{"formula": "Mn2Ag2Si2O7", "sg": "#40", "xc": "PBE+U", "cell length a [Å]": 14.02, "cell length b [Å]": 9.931, "c-axis lattice parameter [Å]": 5.240}
{"formula": "PtS2", "sg": "P-3m1", "xc": "PBE+D3(BJ)", "cell length a [Å]": 3.580, "c-axis lattice parameter [Å]": 4.664, "density [g/cm3]": 8.316, "mean nearest-neighbour distance [Å]": 2.392, "shortest S–neighbor distance in the first coordination shell [Å]": 2.392, "longest S bond length in the first coordination shell [Å]": 2.392, "experiment": "a = 3.542, c = 5.043 Å (CdI2 type, single crystal), density = 7.66 g/cm³ (298 K)"}